an O vacancy with added NH near the interface of amorphous SiO2 on amorphous InGaZnO4, 1.6 Å into the amorphous SiO2 from interface 1 by HSE06 hybrid DFT (remark: one site in one model; shallow levels aren't counted; the passivant doesn't stay bonded at the defect) -> q(EF = E_VBM), a-InGaZnO4 2 e, stable charge state with the Fermi level at the conduction band minimum of a-InGaZnO4 0.00 e